{"formula": "LaIr2SiGe", "sg": "I212121", "xc": "r²SCAN", "density [g/cm³]": 11.40, "mean distance to the nearest neighbour [Å]": 2.609, "lattice constant a [Å]": 5.999, "lattice constant b [Å]": 6.014, "lattice constant c [Å]": 20.15, "mean distance from Ge to its 4 nearest neighbours [Å]": 2.498}
{"formula": "tetragonal ZrNi8", "sg": "No. 139", "xc": "r²SCAN", "density [g/cm³]": 8.947, "mean distance to the nearest neighbour [Å]": 2.443, "lattice constant a [Å]": 7.613, "lattice constant c [Å]": 3.591, "mean distance from Ni to its 12 nearest neighbours [Å]": 2.532}
{"formula": "Fe2Pt2Cu5Ni", "sg": "Pm", "xc": "PBEsol", "density [g/cm³]": 11.88, "mean distance to the nearest neighbour [Å]": 2.518, "lattice constant a [Å]": 4.526, "lattice constant b [Å]": 2.621, "lattice constant c [Å]": 10.46, "β of the conventional cell [°]": 98.10}
{"formula": "orthorhombic LaYLu2O6", "sg": "No. 31", "xc": "PBEsol", "density [g/cm³]": 8.070, "mean distance to the nearest neighbour [Å]": 2.210, "lattice constant a [Å]": 8.264, "lattice constant b [Å]": 5.915, "lattice constant c [Å]": 5.672, "mean distance from La to its 8 nearest neighbours [Å]": 2.637}
{"formula": "cubic Ti6Al2C", "sg": "No. 225", "xc": "PBEsol", "density [g/cm³]": 4.317, "mean distance to the nearest neighbour [Å]": 2.262, "lattice constant a [Å]": 8.161, "mean distance from Al to its 12 nearest neighbours [Å]": 2.886}
{"formula": "rhombohedral Ge6AsNO8F6", "sg": "No. 146", "xc": "r²SCAN+rVV10", "density [g/cm³]": 3.884, "mean distance to the nearest neighbour [Å]": 1.708, "lattice constant a [Å]": 11.30, "lattice constant c [Å]": 8.886, "mean distance from N to its 3 nearest neighbours [Å]": 1.265, "mean distance from As to its 3 nearest neighbours [Å]": 1.728}
{"formula": "Ba3Al2SnO9", "sg": "P-3m1", "xc": "r²SCAN", "density [g/cm³]": 6.355, "mean distance to the nearest neighbour [Å]": 2.125, "lattice constant a [Å]": 5.638, "lattice constant c [Å]": 6.915, "mean distance from Ba to its 12 nearest neighbours [Å]": 2.821}
{"formula": "monoclinic BaPbHfZrO6", "sg": "No. 8", "xc": "HSE06", "density [g/cm³]": 8.131, "mean distance to the nearest neighbour [Å]": 2.158, "lattice constant a [Å]": 10.18, "lattice constant b [Å]": 5.879, "lattice constant c [Å]": 5.933, "β of the conventional cell [°]": 125.2}
{"formula": "orthorhombic Cs4H2FBr", "sg": "No. 47", "xc": "HSE06", "density [g/cm³]": 3.579, "mean distance to the nearest neighbour [Å]": 3.171, "lattice constant a [Å]": 4.552, "lattice constant b [Å]": 6.834, "lattice constant c [Å]": 9.433, "mean distance from H to its 6 nearest neighbours [Å]": 3.328}
{"formula": "monoclinic AuCuGe4P4", "sg": "No. 13", "xc": "r²SCAN", "density [g/cm³]": 6.002, "mean distance to the nearest neighbour [Å]": 2.329, "lattice constant a [Å]": 6.529, "lattice constant b [Å]": 3.770, "lattice constant c [Å]": 16.42, "β of the conventional cell [°]": 112.5}
{"formula": "monoclinic Y4TeSSe4", "sg": "No. 8", "xc": "HSE06", "density [g/cm³]": 4.729, "mean distance to the nearest neighbour [Å]": 2.813, "lattice constant a [Å]": 7.145, "lattice constant b [Å]": 12.29, "lattice constant c [Å]": 7.094, "β of the conventional cell [°]": 110.4}
{"formula": "tetragonal Pd4S", "sg": "No. 114", "xc": "r²SCAN", "density [g/cm³]": 10.17, "mean distance to the nearest neighbour [Å]": 2.343, "lattice constant a [Å]": 5.154, "lattice constant c [Å]": 5.626, "mean distance from S to its 8 nearest neighbours [Å]": 2.418, "measured": "density 10.27 g/cm³ (single crystal, 298 K), a = 5.115, c = 5.59 Å (tetragonal, Pd4Se type)"}
{"formula": "orthorhombic FeCu3PtPd4", "sg": "No. 42", "xc": "r²SCAN", "density [g/cm³]": 11.70, "mean distance to the nearest neighbour [Å]": 2.569, "lattice constant a [Å]": 3.903, "lattice constant b [Å]": 11.56, "lattice constant c [Å]": 10.92, "mean distance from Pt to its 12 nearest neighbours [Å]": 2.694}
{"formula": "tetragonal Co2Cu2Ag3Al", "sg": "No. 99", "xc": "r²SCAN", "density [g/cm³]": 8.942, "mean distance to the nearest neighbour [Å]": 2.567, "lattice constant a [Å]": 2.802, "lattice constant c [Å]": 14.08, "mean distance from Cu to its 12 nearest neighbours [Å]": 2.700, "mean distance from Ag to its 12 nearest neighbours [Å]": 2.755}
{"formula": "orthorhombic Hf2TiSiGe", "sg": "No. 26", "xc": "r²SCAN", "density [g/cm³]": 9.596, "mean distance to the nearest neighbour [Å]": 2.605, "lattice constant a [Å]": 3.727, "lattice constant b [Å]": 6.857, "lattice constant c [Å]": 6.847, "mean distance from Si to its 9 nearest neighbours [Å]": 2.701}
{"formula": "orthorhombic Nb2VGe6", "sg": "No. 21", "xc": "r²SCAN", "density [g/cm³]": 7.936, "mean distance to the nearest neighbour [Å]": 2.622, "lattice constant a [Å]": 4.901, "lattice constant b [Å]": 8.565, "lattice constant c [Å]": 6.705, "mean distance from Nb to its 10 nearest neighbours [Å]": 2.777}